Computed values

Sn2CuPt(10-10) surface (space group No. 164), 10.6 Å film; DFT (LDA); DOS within ~0.2 eV of E_F 0.473 states/eV per atom